Within ωB97M-V/C-PCM//B3LYP-D4, the aq. reaction producing Si(OH)(NH2)(OSiH3)2 + SiH3(OH) from Si(NH2)(OSiH3)3 + H2O (1 M undissociated species in pure water, implicit solvent only) (remark: checked against only a few measurements) is found to have a Gibbs free energy of reaction at 25 °C of 4.9 kJ mol⁻¹.